Computed values

Calculations on a Ga atom (neighbours O at 1.81, 1.85, 1.86 and 1.86 Å; nearest metal Ga at 2.76 Å; 4.61 Å from the defect) at an O vacancy holding one H (charge 0; as H on metal; the missing O was bonded to 3 Ga; nearest metals Ga at 1.7 Å, Ga at 2.5 Å, Ga at 2.7 Å, Ga at 3.2 Å and Ga at 3.7 Å) in amorphous Ga2O3 (a-Ga2O3) with HSE06 on r2SCAN geometries (remark: not checked against measurements; a learned potential made the glass; this method's Ga and In couplings were 30 to 70% too small in two measured radicals; the isotropic part lacks core polarization; this form is never the stable one in HSE06) yield a ⁶⁹Ga isotropic hyperfine coupling constant of 32.5 MHz, a smallest-magnitude ⁶⁹Ga A-tensor principal value of 30.5 MHz, a ⁶⁹Ga hyperfine tensor eigenvalue of second-largest magnitude of 30.7 MHz and a principal value of A(⁶⁹Ga) with the largest magnitude of 36.3 MHz.
With HSE06 on r2SCAN geometries, we obtain for a Ga atom (neighbours O at 1.87, 1.91, 1.93, 1.93 and 2.07 Å; nearest metal Ga at 2.99 Å; 5.38 Å from the defect) at an O vacancy holding one H (charge 0; as H on metal; the missing O was bonded to 2 Ga and 1 Zn; nearest metals Zn at 1.7 Å, Ga at 1.8 Å, Ga at 2.2 Å, Zn at 3.8 Å and Zn at 3.8 Å) in amorphous Ga-Zn-O with Ga:Zn = 2:1 (remark: not checked against measurements; a learned potential made the glass; the structure isn't a minimum in HSE06; it may ionize in a larger cell; this method's Ga and In couplings were 30 to 70% too small in two measured radicals; the isotropic part lacks core polarization; this form is never the stable one in HSE06) a ⁶⁹Ga isotropic hyperfine coupling constant of 117 MHz, a smallest-magnitude ⁶⁹Ga A-tensor principal value of 115 MHz, a ⁶⁹Ga hyperfine tensor eigenvalue of second-largest magnitude of 115 MHz and a principal value of A(⁶⁹Ga) with the largest magnitude of 122 MHz.